| Compound | Space group | System | Theory | Remark | Surface energy γ [J/m^2] |
|---|---|---|---|---|---|
| monoclinic Cs2Se4Sn2Sr(010) surface | C2/m, No. 12 | 6.3-Å-thick slab | SG4 | doubtful: the cells may differ in a second way, such as a distortion that only some of them made, so their differences needn't come from the stated change | 0.34 |
| tetragonal AlV8(110) surface | I4/mmm, No. 139 | 18.9-Å-thick slab | r²SCAN | - | 2.94 |